Calculated properties

OH-terminated m-ZrO2(-111) (4.5 bridging OH nm⁻²), Cl atom (bonded to 2 F, and to O of the surface) of intact adsorbed ClF3, θ = 0.75 nm⁻² / PBEsol ΔSCF on r2SCAN+rVV10 geometries (remark: not checked against measurements; at best metastable, as a reacted form is lower; less sure, as electrons probably drifted into a level that the hole pulls down) / chlorine 2p3/2 core-electron binding energy shift (ΔCEBE) from Cl bonded to 3 F in gaseous ClF3 -4.61 eV
hydroxylated monoclinic HfO2(001), with 7.6 bridging OH per nm², Cl atom (in Cl4Ta; bonded to Ta; accepting an H bond from O) of the adsorbed product of the step O-H* + TaCl5 → O-TaCl4* + HCl, coverage 0.95 per nm² / r2SCAN ΔSCF on r2SCAN+rVV10 geometries (remark: not checked against measurements; the product may have lower forms) / Cl 2p3/2 CLS relative to gas-phase TaCl5 (Cl bonded to Ta, averaged over 5 atoms) -2.76 eV / ΔEIS(Cl 2p3/2) relative to Cl bonded to Ta in gaseous TaCl5, averaged over 5 such Cl atoms -1.81 eV / ΔBE_final(Cl 2p3/2) vs. Cl bonded to Ta in gas-phase TaCl5, averaged over 5 atoms of this kind -0.95 eV